crystal; space group; system; method; remark; electron effective mass [mₑ]
YNbO4; P-4m2; at 12 GPa; PBEsol; doubtful; 0.57
Li5AuCl6; C2/m; on the lattice of Li5AgCl6; revPBE+D3; -; 0.79
BaSrHf2O6 (barium strontium hafnium oxide); Pmm2; -; r²SCAN; -; 0.50
MgCr2O4 (magnesium chromium oxide); I41/amd; (001) biaxial strain, ε = +2%; mBJ; doubtful; 1.92
Sc3Al2InN6 (scandium aluminum indium nitride); P31m; at the lattice parameters of Ga3Al2InN6; rev-vdW-DF2; -; 0.37
ScGa2Al3N6 (scandium gallium aluminum nitride); C2/m; -; r²SCAN; -; 0.67
ScGaO3 (scandium gallium oxide); C2/m; -; PBEsol; -; 0.43
FeMg3S8 (iron magnesium sulfide); R-3; -; PBEsol; doubtful: the gap is so narrow that the bands may be inverted; 1.40
KNaBr2; P-3m1; on the lattice of KAgBr2; PBEsol; -; 0.33
Ga2AlP3; C222; +3% biaxial strain in the (010) plane, other dimensions held; PBE; doubtful; 0.19
magnesite (MgCO3); -; -; PBEsol; -; 1.14
C3Sn3N8; P-6; at 10 GPa; PBE; doubtful: the gap is so narrow that the bands may be inverted; 0.17